Computed values

Crystal; Symmetry; Theory; Calculated energy band gap [eV]
SrSi2O5; Cmce; hybrid DFT (HSE06); 6.2
orthorhombic AlY2Te; Cmcm; hybrid DFT (HSE06); 0.0
CuBe2GaS4; I-4; hybrid DFT (HSE06); 3.4
Ca5Sn2As6; Pbam; hybrid DFT (HSE06); 0.8